DFT results

| Crystal | System | Method | Remark | Static permittivity perpendicular to c (at fixed strain) | Static permittivity along c (at fixed strain) |
|---|---|---|---|---|---|
| Lu-substituted wurtzite AlN (8.33% cation-site substitution) | zero pressure, one Al44Lu4N48 SQS | DFT-r2SCAN | - | 8.20 | 9.95 |
| w-AlN with 6.25% Si and 2.08% compensating vacancies on the cation sublattice | (0001) film, +3% biaxial strain, one Al44Si3N48 SQS | DFT-r2SCAN | not checked against measurements | 8.53 | 9.98 |
| wurtzite GaN carrying Mg on the cation sublattice at 4.17% site occupancy and O on the anion sublattice at 4.17% site occupancy | zero pressure, one Ga46Mg2N46O2 SQS | r2SCAN+rVV10 | not checked against measurements | 9.48 | 10.58 |
| wurtzite AlN co-doped with Ca (16.7% of cation sites) and Si (16.7% of cation sites) | (0001) film, +2% biaxial strain, one Al32Ca8Si8N48 SQS | DFT-PBEsol | not checked against measurements | 10.28 | 11.51 |
| wurtzite Al0.75Sc0.25N with 2.08% of the anions replaced by As | zero pressure, one Al36Sc12N47As SQS | DFT-PBEsol | - | 9.90 | 13.37 |
| In-substituted wurtzite AlN (8.33% cation-site substitution) | (0001) film, -2% biaxial strain, one Al44In4N48 SQS | DFT-PBEsol | not checked against measurements | 8.28 | 9.72 |
| w-Al0.75Sc0.25N with 6.25% Zr and 2.08% compensating vacancies on the cation sublattice | (0001) film, +1% biaxial strain, one Al32Sc12Zr3N48 SQS | DFT-r2SCAN | not checked against measurements | 9.83 | 15.83 |
| wurtzite GaN co-doped with Ca (8.33% of cation sites) and Ta (4.17% of cation sites) | zero pressure, one Ga42Ca4Ta2N48 SQS | DFT-HSE06 | not checked against measurements | 9.90 | 11.07 |
| wurtzite Al0.75Sc0.25N with Ge on 12.5% of the cation sites and compensating vacancies on 4.17% of the cation sites | stress-free, one quasi-random Al28Sc12Ge6N48 cell | DFT-HSE06 | - | 9.31 | 14.68 |
| wurtzite GaN with Zn on 12.5% of the cation sites and Ti on 12.5% of the cation sites | stress-free, one quasi-random Ga36Zn6Ti6N48 cell | DFT (LDA) | not checked against measurements | 11.27 | 13.34 |
| wurtzite ZnO with Ca on 8.33% of the cation sites | (0001) film at -2% biaxial strain, one quasi-random Zn44Ca4O48 cell | DFT-r2SCAN | not checked against measurements | 8.37 | 9.21 |
| wurtzite GaN with Mg on 4.17% of the cation sites and Si on 4.17% of the cation sites | stress-free, one quasi-random Ga44Mg2Si2N48 cell | DFT-PBEsol | not checked against measurements | 10.07 | 11.12 |
| In-substituted wurtzite AlN (16.7% cation-site substitution) | zero pressure, one Al40In8N48 SQS | DFT-PBEsol | - | 8.95 | 10.43 |
| wurtzite GaN co-doped with Be (12.5% of cation sites) and Si (12.5% of cation sites) | zero pressure, one Ga36Be6Si6N48 SQS | r2SCAN+rVV10 | not checked against measurements | 9.77 | 11.08 |
| wurtzite GaN co-doped with Mg (12.5% of cation sites) and Si (12.5% of cation sites) | zero pressure, one Ga36Mg6Si6N48 SQS | r2SCAN+rVV10 | not checked against measurements | 9.58 | 10.54 |
| wurtzite AlN co-doped with Zn (16.7% of cation sites) and Zr (16.7% of cation sites) | (0001) film, +1% biaxial strain, one Al32Zn8Zr8N48 SQS | DFT (LDA) | not checked against measurements | 10.59 | 15.21 |